Calculated properties

monoclinic ordered AgCdIn₀.₅Ga₀.₅ (Pm) / LDA / calculated band gap 0.00 eV